At the DFT (PBEsol) level, the (100) surface plane of Pt2Cu5Ge (#55) (film thickness 13.1 Å) shows a surface formation energy of 1.86 J/m2.
At the DFT (PBEsol) level, the (11-20) surface of Mg4IrRhGe2 (P-6m2) (8.5 Å film) shows a surface formation energy of 1.30 J/m2.
According to PET-MAD-S 1.6 (machine-learned potential), the (001) surface plane of Y6Ru5Ag (#71) (film thickness 7.2 Å) has a surface formation energy of 1.77 J/m2.
According to hybrid DFT (HSE06), the (10-10) surface plane of Ti6SnSb2 (#189) (film thickness 6.2 Å) (remark: doubtful: it includes the strain energy of another functional's geometry) has a surface formation energy of 1.67 J/m2.
At the hybrid DFT (HSE06) level, the (0001) surface of Sc4RhNi2 (R-3m) (7.2 Å film) (remark: doubtful: it includes the strain energy of another functional's geometry) shows a surface formation energy of 1.04 J/m2.
According to hybrid DFT (HSE06), the (010) surface plane of Cd2P3I (#15) (film thickness 9.3 Å) has a surface formation energy of 0.73 J/m2.
At the DFT (r2SCAN) level, the (11-20) surface of NiCuAl2 (R3m) (5.5 Å film) shows a surface formation energy of 1.44 J/m2.
At the vdW-DF-C09 level, the (11-20) surface plane of V2IrC (#194) (film thickness 4.2 Å) (remark: doubtful: it includes the strain energy of another functional's geometry) shows a surface formation energy of 3.93 J/m2.
According to hybrid DFT (HSE06), the (110) surface of MnPd8 (I4/mmm) (11.6 Å film) (remark: doubtful: it includes the strain energy of another functional's geometry) has a surface formation energy of 1.49 J/m2.
At the DFT-LDA level, the (11-20) surface plane of Zn3Al (#166) (film thickness 7.0 Å) (remark: doubtful: it includes the strain energy of another functional's geometry) shows a surface formation energy of 1.42 J/m2.
At the Stillinger-Weber (force field) level, the (11-20) surface of Cd5S3Te2 (R3m) (8.6 Å film) shows a surface formation energy of 0.69 J/m2.
At the hybrid DFT (HSE06) level, the (110) surface plane of KVCl6 (#216) (film thickness 17.0 Å) shows a surface formation energy of 0.02 J/m2.
At the DFT (PBEsol) level, the (100) surface plane of YZn2Ga2 (#139) (film thickness 12.1 Å) (remark: doubtful: the cells may differ in a second way, such as a distortion that only some of them made, so their differences needn't come from the stated change) shows a surface formation energy of 1.17 J/m2.
According to hybrid DFT (HSE06), the (110) surface of Fe4Co3PtNi2 (P4mm) (8.0 Å film) (remark: doubtful: it includes the strain energy of another functional's geometry) has a surface formation energy of 2.08 J/m2.
At the MACE-MPA-0 (machine-learned potential) level, the (11-20) surface of NiAuSnSb (P3m1) (6.2 Å film) shows a surface formation energy of 0.69 J/m2.
At the optB86b-vdW level, the (101) surface plane of Rb2TcCl2Br4 (#139) (film thickness 17.5 Å) (remark: doubtful: it includes the strain energy of another functional's geometry) shows a surface formation energy of 0.20 J/m2.
At the DFT-LDA level, the (100) surface plane of Pb4CdS5 (#71) (film thickness 8.2 Å) (remark: doubtful: it includes the strain energy of another functional's geometry) shows a surface formation energy of 0.60 J/m2.
According to DFT (r2SCAN), the (001) surface plane of V3SiC (#62) (film thickness 16.7 Å) has a surface formation energy of 2.86 J/m2.
According to hybrid DFT (HSE06), the (010) surface plane of ordered Mg0.5Cd0.5O (#59) (film thickness 4.5 Å) has a surface formation energy of 0.68 J/m2.
At the DFT (PBEsol) level, the (110) surface of Rb3As2 (C2/c) (6.3 Å film) shows a surface formation energy of 0.13 J/m2.
According to optB88-vdW, the (010) surface of C54 TiGe2 (Fddd) (10.7 Å film) has a surface formation energy of 1.27 J/m2.
According to DFT (r2SCAN), the (001) surface plane of Ca3Mg4 (#139) (film thickness 14.7 Å) has a surface formation energy of 0.52 J/m2.
According to vdW-DF-cx, the (10-10) surface plane of Ti6CoS2 (#189) (film thickness 5.8 Å) (remark: doubtful: it includes the strain energy of another functional's geometry) has a surface formation energy of 1.96 J/m2.
At the HSE12s level, the (100) surface plane of V2In (#139) (film thickness 6.3 Å) (remark: doubtful: it includes the strain energy of another functional's geometry) shows a surface formation energy of 2.08 J/m2.
According to PET-OMAD-S (machine-learned potential), the (100) surface plane of Rh2InP (#59) (film thickness 3.5 Å) has a surface formation energy of 1.31 J/m2.
At the r2SCAN+SOC level, the (11-20) surface of IrB3 (P63/mmc) (7.3 Å film) (remark: doubtful: it includes the strain energy of another functional's geometry) shows a surface formation energy of 2.01 J/m2.
At the PET-OMat-S (machine-learned potential) level, the (0001) surface plane of TiCo3 (#194) (film thickness 14.4 Å) shows a surface formation energy of 2.19 J/m2.
At the MS1 level, the (100) surface plane of NaAg2Cl3 (#139) (film thickness 5.8 Å) (remark: doubtful: it includes the strain energy of another functional's geometry) shows a surface formation energy of 0.32 J/m2.
At the DFT (r2SCAN) level, the (11-20) surface of HfTaVC2 (R3m) (7.8 Å film) shows a surface formation energy of 3.21 J/m2.
According to MACE-MPA-0 (machine-learned potential), the (101) surface of CaMnSb2 (P4/nmm) (4.0 Å film) (remark: not the ground state) has a surface formation energy of 0.57 J/m2.
At the DFT-LDA level, the (100) surface of RbNaSe (P4/nmm) (12.0 Å film) (remark: doubtful: it includes the strain energy of another functional's geometry) shows a surface formation energy of 0.46 J/m2.
According to PET-OMAD-S (machine-learned potential), the (110) surface plane of ordered Hf0.25Zr0.75N (#123) (film thickness 4.5 Å) has a surface formation energy of 1.45 J/m2.